Computed values

ZrTiNbSb in I4/mmm, #139 by HSE06 hybrid DFT -> bulk modulus 135 GPa